Q: What does DFT-HSE06 give for Ba8HfTi7O24 (I4mm)?
A: The calculated electronic band gap is 3.35 eV.

Q: What does HSEsol give for CdDyCsTe₃ (Cmcm) (remark: 4f levels left out)?
A: The calculated electronic band gap is 2.10 eV.

Task: estimate the DFT-HSE06 result for molybdenum(V) oxide (I4̄).
Answer: calculated electronic band gap 0.00 eV

Q: What does DFT-r2SCAN give for Ga₅Ir₆Mn (Immm)?
A: The calculated electronic band gap is 0.00 eV.